compound, symmetry, system, method, result, measured
GaOSc3, "Pm-3m, cubic", "F substituting for O, 1 in 7", r2SCAN, unit cell dimension a 4.347 Å; mean dopant–neighbour distance over the 6 closest atoms 2.228 Å; per-atom volume change ΔV/V_0 0.711 %, -
Ge3Y5, "P63/mcm, hexagonal", -, r2SCAN, unit cell dimension a 8.498 Å; c 6.441 Å, "a = 8.47, c = 6.35 Å (hexagonal)"
Ga3NPAs, Cm, -, r2SCAN, unit cell dimension a 12.24 Å; unit cell dimension b 3.683 Å; c 10.32 Å, -
D019 Ir3W, "P63/mmc, hexagonal", "Rh substituting for W, 1 in 6", r2SCAN, unit cell dimension a 5.506 Å; c 4.390 Å; mean dopant–neighbour distance over the 12 closest atoms 2.746 Å; per-atom volume change ΔV/V_0 -0.248 %, -
stannite Cu2S4SnZn, -, "Fe substituting for Zn, 1 in 4", HSE06, unit cell dimension a 5.447 Å; c 10.90 Å; mean dopant–neighbour distance over the 4 closest atoms 2.360 Å; per-atom volume change ΔV/V_0 0.111 %, -
GaIn5P6, "P2, monoclinic", "O substituting for P (next to 1 Ga and 3 In), 1 in 12", r2SCAN, unit cell dimension a 5.791 Å; unit cell dimension b 5.782 Å; c 9.075 Å; mean dopant–neighbour distance over the 4 closest atoms 2.269 Å; per-atom volume change ΔV/V_0 -3.120 %, -
Mo3Nb4W, "P4/mmm, tetragonal", -, r2SCAN, unit cell dimension a 3.221 Å; c 12.89 Å, -
Au15Ca12Ga, "R-3, rhombohedral", -, r2SCAN, unit cell dimension a 13.85 Å; c 11.75 Å, -
Sc6Se8Y, "I4/mmm, tetragonal", "S substituting for Se (6-fold site), 1 in 16", r2SCAN, unit cell dimension a 7.719 Å; c 10.91 Å; mean dopant–neighbour distance over the 6 closest atoms 2.558 Å; per-atom volume change ΔV/V_0 -0.630 %, -
AgCu2SbSe4, "I-42m, tetragonal", "Mg substituting for Ag, 1 in 4", r2SCAN, unit cell dimension a 5.844 Å; c 11.39 Å; mean dopant–neighbour distance over the 4 closest atoms 2.595 Å; per-atom volume change ΔV/V_0 0.647 %, -
CaGaScZn, -, "thin (110)-oriented layer, about 7 Å thick", PBEsol, unit cell dimension a 4.873 Å; unit cell dimension b 6.891 Å; mean nearest-neighbor separation 2.897 Å; z_max − z_min of the atomic positions 5.585 Å, -
Al3AsGaP3, "Cm, monoclinic", -, r2SCAN, unit cell dimension a 12.95 Å; unit cell dimension b 3.905 Å; c 6.763 Å, -
Ga3V5, "I-4m2, tetragonal", -, r2SCAN, unit cell dimension a 3.669 Å; c 16.20 Å; crystal density 7.065 g/cc; mean nearest-neighbor separation 2.595 Å; minimum interatomic distance 2.594 Å, -
breyite (CaSiO3), P-1, "Zr substituting for Ca (site 2 of 3), 1 in 6", r2SCAN, unit cell dimension a 6.723 Å; unit cell dimension b 6.693 Å; c 9.356 Å; per-atom volume change ΔV/V_0 0.013 %, -
CaPPt, "P213, cubic", -, r2SCAN, unit cell dimension a 6.226 Å, -
O4SiZn2-II, -, "Te substituting for Zn, 1 in 8", PBEsol, unit cell dimension a 7.251 Å; c 6.369 Å; per-atom volume change ΔV/V_0 5.645 %, -